DFT results

## cubic GaP in F-43m, #216, (111) nanotwin three interplanar spacings thick, both faces together
LDA on r²SCAN geometries results
electron potential-energy step across the fault, towards the cation face: -0.020 eV